Calculated properties

According to r2SCAN, HfTcSn [I4/mmm, No. 139] has a density of states at the Fermi energy of 0.36 per eV per atom. According to r2SCAN, ScRhCuAl [F-43m, No. 216] has a density of states at the Fermi energy of 0.52 per eV per atom. At the r2SCAN level, VFe6Si5 [Immm] shows a density of states at the Fermi energy of 0.14 per eV per atom. At the r2SCAN level, LaScPd5Si2 [P4/mmm, No. 123] shows a density of states at the Fermi energy of 0.34 per eV per atom. According to r2SCAN, Pd7Al3 [C2/m] has a density of states at the Fermi energy of 0.29 per eV per atom. According to r2SCAN, Zr5Ni4Al [P4/m, No. 83] has a density of states at the Fermi energy of 0.59 per eV per atom. At the r2SCAN level, Zr5CAs3 [P63/mcm] shows a density of states at the Fermi energy of 0.56 per eV per atom. According to r2SCAN, HfTiRu2 [P4/mmm] has a density of states at the Fermi energy of 0.19 per eV per atom. According to r2SCAN, Sc4HfZr [C2/c, No. 15] has a density of states at the Fermi energy of 0.98 per eV per atom. According to r2SCAN, AgIr5S8 [F-43m, No. 216] has a density of states at the Fermi energy of 0.42 per eV per atom. At the r2SCAN level, Ba2MgNiIn6 [R-3m] shows a density of states at the Fermi energy of 0.40 per eV per atom. According to r2SCAN, Hf6AuSn2 [P-62m, No. 189] has a density of states at the Fermi energy of 0.60 per eV per atom. At the r2SCAN level, Mg2NiAg [P4/mmm, No. 123] shows a density of states at the Fermi energy of 0.34 per eV per atom. According to r2SCAN, Ca2AlSn [P21/m, No. 11] has a density of states at the Fermi energy of 0.39 per eV per atom. According to r2SCAN, Mg8PtZn2 [C2/m, No. 12] has a density of states at the Fermi energy of 0.29 per eV per atom. At the r2SCAN level, Gd2YN3 [P-3m1, No. 164] shows a density of states at the Fermi energy of 0.016 per eV per atom.